Computed values

Calculations on the gas-phase dissociation RuO2I⁻ → RuO2 + I⁻ with ωB97M-V//ωB97X-D3(BJ) (remark: not checked against measurements; unsure, as CCSD(T) disagrees) yield a dissociation energy D_0 of 2.56 eV.
With ωB97M-V//ωB97X-D3(BJ), we obtain for the gas-phase dissociation CoCl2(C2H4)⁻ → CoCl(C2H4) + Cl⁻ (remark: not checked against measurements) a dissociation energy D_0 of 1.93 eV.
Calculations on the gas-phase dissociation ZrCl(OEt)⁻ → Zr(OEt) + Cl⁻ with ωB97M-V//ωB97X-D3(BJ) (remark: not checked against measurements) yield a dissociation energy D_0 of 2.62 eV.
With ωB97M-V//ωB97X-D3(BJ), we obtain for gas-phase cleavage of the parent ion InFBr⁺ into the fragment ion InF⁺ and atomic Br (remark: not checked against measurements) a dissociation energy D_0 of 2.89 eV.
Calculations on the gas-phase dissociation GaH2(OMe)⁻ → GaH(OMe)⁻ + H with ωB97M-V//ωB97X-D3(BJ) (remark: not checked against measurements) yield a dissociation energy D_0 of 2.03 eV.
Calculations on the BO⁻ + Cl dissociation channel of isolated BOCl⁻ with ωB97M-V//ωB97X-D3(BJ) (remark: not checked against measurements) yield a dissociation energy D_0 of 2.71 eV.
With ωB97M-V//ωB97X-D3(BJ), we obtain for the gas-phase dissociation CF3CF=CHF⁺ → CF3CFCH⁺ (rearranged) + F (parent molecule: (Z)-1,2,3,3,3-pentafluoropropene) (remark: not checked against measurements) a dissociation energy D_0 of 2.57 eV.
Calculations on the gas-phase dissociation MnOCl⁺ (rearranged) → MnCl + O⁺ with ωB97M-V//ωB97X-D3(BJ) (remark: not checked against measurements; unsure, as CCSD(T) disagrees; a ground state's spin is unsure) yield a dissociation energy D_0 of 7.94 eV.
With ωB97M-V//ωB97X-D3(BJ), we obtain for the gas-phase dissociation ZrCpF2⁺ → ZrF2 + Cp⁺ (remark: not checked against measurements; a ground state's spin is unsure) a dissociation energy D_0 of 6.25 eV.
With ωB97M-V//ωB97X-D3(BJ), we obtain for the gas-phase dissociation SiMe2⁺ → SiMe + CH3⁺ (remark: not checked against measurements) a dissociation energy D_0 of 5.21 eV.
Calculations on the gas-phase dissociation SnMe2Br2⁻ → SnMe2Br + Br⁻ with ωB97M-V//ωB97X-D3(BJ) (remark: not checked against measurements) yield a dissociation energy D_0 of 1.50 eV.
Calculations on gas-phase cleavage of the parent ion HOCl⁺ into the fragment ion OH⁺ and atomic Cl with ωB97M-V//ωB97X-D3(BJ) (remark: not checked against measurements) yield a dissociation energy D_0 of 4.40 eV.
With ωB97M-V//ωB97X-D3(BJ), we obtain for the gas-phase dissociation Pd(allyl)H⁻ → Pd(allyl)⁻ (rearranged) + H (remark: not checked against measurements) a dissociation energy D_0 of 2.76 eV.
Calculations on the gas-phase dissociation GeH2(OMe2)⁺ → GeH2 + Me2O⁺ with ωB97M-V//ωB97X-D3(BJ) (remark: not checked against measurements) yield a dissociation energy D_0 of 3.06 eV.
With ωB97M-V//ωB97X-D3(BJ), we obtain for the splitting of SiOCl(OH)⁺ in vacuum into neutral SiOCl and the OH cation (remark: not checked against measurements) a dissociation energy D_0 of 7.74 eV.
Calculations on the gas-phase dissociation Rh(EtCp)⁺ → Rh + EtCp⁺ with ωB97M-V//ωB97X-D3(BJ) (remark: not checked against measurements; a ground state's spin is unsure; an atom's spin-orbit lowering may be too small) yield a dissociation energy D_0 of 4.87 eV.
Calculations on the gas-phase dissociation Ni(OH)(Me-amd)⁺ → Ni(OH)⁺ + Me-amd (Me-amd: N,N'-dimethylacetamidinato) with ωB97M-V//ωB97X-D3(BJ) (remark: not checked against measurements; a ground state's spin is unsure) yield a dissociation energy D_0 of 4.49 eV.
With ωB97M-V//ωB97X-D3(BJ), we obtain for gas-phase bond cleavage in AlHFCl⁻ yielding AlHCl + F⁻ (remark: not checked against measurements) a dissociation energy D_0 of 4.03 eV.
With ωB97M-V//ωB97X-D3(BJ), we obtain for the gas-phase dissociation AlH(iPr)⁺ → AlH⁺ + iPr (remark: not checked against measurements) a dissociation energy D_0 of 3.27 eV.
Calculations on the gas-phase dissociation InMe2(GeH3)⁺ → InMe2 + GeH3⁺ with ωB97M-V//ωB97X-D3(BJ) (remark: not checked against measurements) yield a dissociation energy D_0 of 2.62 eV.
Calculations on the gas-phase dissociation GaFI⁺ → GaI⁺ + F with ωB97M-V//ωB97X-D3(BJ) (remark: not checked against measurements) yield a dissociation energy D_0 of 4.17 eV.
Calculations on cleavage of free BaCl2⁺ into BaCl and Cl with the charge retained on the Cl fragment with ωB97M-V//ωB97X-D3(BJ) (remark: not checked against measurements) yield a dissociation energy D_0 of 9.17 eV.
With ωB97M-V//ωB97X-D3(BJ), we obtain for the gas-phase dissociation GaMe2(GeH3)⁻ → GaMe(GeH3) + CH3⁻ (remark: not checked against measurements) a dissociation energy D_0 of 3.51 eV.
Calculations on the Si(OH)⁻ + H dissociation channel of isolated SiH(OH)⁻ with ωB97M-V//ωB97X-D3(BJ) (remark: not checked against measurements) yield a dissociation energy D_0 of 3.08 eV.
With ωB97M-V//ωB97X-D3(BJ), we obtain for the gas-phase dissociation Ir(MeCp)(cod)⁺ → Ir(cod)⁺ + MeCp (cod: 1,5-cyclooctadiene) (remark: not checked against measurements) a dissociation energy D_0 of 4.32 eV.
With ωB97M-V//ωB97X-D3(BJ), we obtain for the gas-phase dissociation GeHMeCl2⁺ → GeHCl2 + CH3⁺ (remark: not checked against measurements) a dissociation energy D_0 of 2.54 eV.
Calculations on O⁻ formation from gas-phase SbO⁻ by Sb atom loss with ωB97M-V//ωB97X-D3(BJ) (remark: not checked against measurements) yield a dissociation energy D_0 of 4.15 eV.
Calculations on the gas-phase dissociation Zr(SiCl3)Cl3⁻ → Zr(SiCl3)Cl2⁻ (rearranged) + Cl with ωB97M-V//ωB97X-D3(BJ) (remark: not checked against measurements) yield a dissociation energy D_0 of 3.32 eV.
Calculations on the gas-phase dissociation Rh(Me-amd)(CO)⁻ → Rh(CO) + Me-amd⁻ (Me-amd: N,N'-dimethylacetamidinato) with ωB97M-V//ωB97X-D3(BJ) (remark: not checked against measurements) yield a dissociation energy D_0 of 2.38 eV.
Calculations on the gas-phase dissociation Cu(nacnac)(CO)⁻ → Cu(CO) + nacnac⁻ (nacnac: N,N'-dimethyl-2,4-pentanediiminato) with ωB97M-V//ωB97X-D3(BJ) (remark: not checked against measurements; more diffuse functions might bind the anion more; the ion is at best metastable) yield a dissociation energy D_0 of 2.43 eV.
Calculations on the reaction SbH2Cl⁺(g, rearranged) → SbH2⁺(g) + Cl(g) with ωB97M-V//ωB97X-D3(BJ) (remark: not checked against measurements) yield a dissociation energy D_0 of 2.74 eV.
Calculations on gas-phase bond cleavage in GeCl3(NH2)⁻ yielding GeCl2(NH2) + Cl⁻ with ωB97M-V//ωB97X-D3(BJ) (remark: not checked against measurements) yield a dissociation energy D_0 of 1.74 eV.